First-principles data

compound	system	method	remark	result
otherwise hydrogen-terminated Si(001) 2x1 surface with rebonded SB-type steps	reaction Si3H8(g) → Si2H5* + SiH3* (dissociative adsorption) at the two atoms of the upper terrace's last dimer (bare Si and bare Si), in-plane supercell area 4.73 nm²	r2SCAN+rVV10	-	ZPE correction to the activation barrier, relative to the adsorbed state -0.01 eV; ZPE correction to the apparent activation barrier, measured from the separated reactants -0.01 eV; zero-point energy correction to the adsorption energy before reaction 0.00 eV; change in zero-point energy from the separated reactants to the product 0.05 eV
aminated monoclinic HfO2(001), with 3.8 bridging NH2 and 3.8 bridging OH per nm²	reaction N-H* + HfCl4 → N-HfCl3* + HCl (first ligand exchange), 1.06 nm² cell	r2SCAN+rVV10	other bonds change too	ZPE correction to the activation barrier, relative to the adsorbed state -0.14 eV; ZPE correction to the apparent activation barrier, measured from the separated reactants -0.12 eV; ΔZPE of reaction (separated reactants → separated products) -0.15 eV
β-phase Si3N4(0001) with surface group densities of 6.0 nm⁻² (NH2) and 6.0 nm⁻² (NH)	reaction N-H* + InMe3 → N-InMe2* + CH4 (first ligand exchange), in-plane supercell area 1.50 nm²	r2SCAN+rVV10	-	ZPE correction to the activation barrier, relative to the adsorbed state -0.14 eV; ZPE correction to the apparent activation barrier, measured from the separated reactants -0.06 eV; zero-point energy correction to the adsorption energy before reaction 0.07 eV; ΔZPE of reaction (separated reactants → separated products) 0.01 eV
W(110) bearing 3.5 terrace F per nm²	etch step *WOF2 + *F → WOF3(g) (the W is an adatom, and takes F from the terrace), 1.13 nm² slab cell	r2SCAN+rVV10	-	ZPE(TS) − ZPE(IS) -0.01 eV
hydrogen-terminated Si(001)-2×1 surface with one arsenic atom just beneath the reaction site	reaction H* + H* → H2(g) (recombinative desorption) at the two atoms of one dimer (Si-H and Si-H), in-plane supercell area 2.36 nm²	r2SCAN+rVV10	-	E_ZPE(TS) − E_ZPE(initial state) -0.16 eV
2×1-reconstructed Si(001), otherwise H-terminated	reaction Ge2H5* → GeH* + GeH4(g) (elimination from an adsorbed fragment; the group's GeH3 leaves with one of its own H atoms) at the two atoms of one dimer (Ge-Ge2H5 and Ge-H), in-plane supercell area 2.36 nm²	r2SCAN+rVV10	the saddle covers only part of the step	zero-point correction to the activation barrier, from the start of the path -0.06 eV
Ge(100)-(2×1), with one Cl on each dimer atom	etch step (*Ge)2(*GeCl)GeCl + HF(g) → (*Ge)2GeClF + *GeHCl (HF breaking the Ge-Ge dimer bond), 1.28 nm² cell	r2SCAN+rVV10	-	zero-point energy correction to the barrier relative to the adsorbed reactant -0.07 eV; change in zero-point energy from the separated reactants to the transition state -0.01 eV; ZPE correction to the reactant adsorption energy 0.06 eV; ΔZPE_rxn (separated reactants → product) 0.02 eV
pristine (110) facet of InP	reaction AsH3(g) → AsH2* + H* (dissociative adsorption; AsH2 goes to the In atom and H to the P atom) at two top atoms that surface each other across a trough (bare In and bare P), A_cell = 1.47 nm²	r2SCAN+rVV10	-	ZPE correction to the activation energy relative to the adsorbed state -0.10 eV; ZPE(TS) − ZPE(separated reactants) -0.05 eV; zero-point energy correction to the adsorption energy before reaction 0.05 eV; zero-point correction to the reaction energy (from the separated reactants to the product) 0.04 eV